Crystal & Symmetry & Method & L* (CIELAB colour) & a* (CIELAB colour) & CIELAB b* (+ yellow, − blue) & Metric chroma C*_ab \\
\hline
LiLaMg11 & C2/m & r2SCAN meta-GGA & 89 & 4 & 0.00 & 4 \\
LaScHfIr2 & I-4m2 & r2SCAN meta-GGA & 75 & -1 & 1 & 1 \\
Sr-Rh-Al compound Sr2Rh2Al & Immm, #71 & r2SCAN meta-GGA & 73 & 1 & 2 & 2 \\
Sr-Pd-In-Sn compound SrPdIn2Sn & I4mm, #107 & r2SCAN meta-GGA & 82 & 1 & 1 & 1 \\
Y3Rh8Bi & R3m & r2SCAN meta-GGA & 83 & 1 & 6 & 6 \\
Mg2CoSi2 (magnesium cobalt silicide) & C2/m, #12 & r2SCAN meta-GGA & 75 & -1 & -2 & 2 \\
Ag1 Bi2 Sb1 Te4 & P2/m, #10 & r2SCAN+rVV10 & 89 & 0.00 & -2 & 2 \\
Zr-Bi compound Zr7Bi & Fm-3m, #225 & r2SCAN meta-GGA & 78 & 0.00 & -2 & 2 \\
Ti4ZnAlN2 (titanium zinc aluminum nitride) & P-6m2, #187 & r2SCAN meta-GGA & 75 & -1 & -2 & 2 \\
CoInSb (cobalt indium antimonide) & F-43m, #216 & r2SCAN meta-GGA & 79 & -5 & 14 & 15 \\
Mg-Ag-In compound Mg3AgIn2 & P4/mmm, #123 & r2SCAN meta-GGA & 93 & 1 & 1 & 2 \\
ordered SrCu2Ga1.5Al0.5 & P-4m2, #115 & r2SCAN meta-GGA & 87 & -1 & 9 & 9 \\
Ba-In-Al compound Ba3In8Al3 & C2/m, #12 & r2SCAN meta-GGA & 84 & 1 & -2 & 2 \\
W-Co compound WCo7 & Fm-3m, #225 & r2SCAN meta-GGA & 85 & -1 & 2 & 2 \\
Pd-Cu-Zn compound PdCu2Zn8 & Imm2, #44 & r2SCAN meta-GGA & 84 & 0.00 & 1 & 1 \\
S1 Te2 Y3 & C2/m, #12 & r2SCAN+rVV10 & 67 & 7 & 22 & 23 \\
Cu15Al4Si (copper aluminum silicide) & P4/mmm, #123 & r2SCAN meta-GGA & 78 & 16 & 4 & 17 \\
Ti-Pd-Au compound TiPd4Au & Cmme, #67 & r2SCAN meta-GGA & 85 & -2 & 1 & 2 \\
Mo-Co-Al compound MoCo3Al2 & P4/mmm, #123 & r2SCAN meta-GGA & 77 & -2 & 1 & 2 \\
Ca3PtIn3Sn2 & P-62m & r2SCAN meta-GGA & 82 & -4 & 8 & 9 \\
Y-Ni-Al compound Y3Ni4Al2 & C2/m, #12 & r2SCAN meta-GGA & 80 & 0.00 & 5 & 5 \\
rocksalt EuS & - & r2SCAN+rVV10 & 44 & 1 & -2 & 2 \\
Sr3Ga4Ge2 (strontium gallium germanide) & C2/m, #12 & r2SCAN meta-GGA & 73 & -4 & 1 & 4 \\
Y-Pt compound Y2Pt3 & C2/m, #12 & r2SCAN meta-GGA & 76 & -1 & 1 & 2 \\